Task: estimate the LDA result for Zn5SSe2Te2 [Imm2] (-0.8% uniaxial strain along [100]).
Answer: hole effective mass mh* harmonically averaged over directions 0.194 m₀